Simulation summary

NaMnCrI₆ (space group R3, No. 146) / r2SCAN / ρ_calc 4.80 g/cm^3 / E_hull (compound itself excluded from the hull) 109 meV atom⁻¹ / cohesive energy per atom 2.49 eV/atom
TaO₂F (space group Cmcm, No. 63) / r2SCAN+rVV10 / ΔHf -3.2 eV/atom